Simulation summary

rev-vdW-DF2 run on orthorhombic Co3Al2Ge in Cmmm, no. 65, at the lattice parameters of Co3Ga2Ge finished: density of states within about 0.2 eV of the Fermi energy = 0.457 states/eV per atom, spin polarisation near the Fermi level = 46.91 %, largest single-site spin moment (m_max) = 0.491 μB